First-principles data

Sc₃CoIn₃Ge₂ in P-62m, No. 189 / PET-OMat-S (machine-learned potential) / incompressibility 84 GPa
La₃YLu₂O₉ in P3m1, No. 156, -1% (10-10) biaxial strain / SevenNet-0 (machine-learned potential) / E_strain 0.407 meV per atom / average in-plane stress (tensile positive) -0.482 GPa